At the r²SCAN+rVV10 level, Cs₃PaNp₂S₆ [C2/m, no. 12] shows a nearest-neighbour Pa–S distance of 2.77 Å, a nearest-neighbour Np–S distance of 2.84 Å and a nearest-neighbour Cs–S distance of 3.46 Å.

According to DFT (r2SCAN), Ca₂CuAl₂ [Immm, no. 71] has a nearest-neighbour Cu–Al distance of 2.55 Å and a nearest-neighbour Ca–Al distance of 3.20 Å.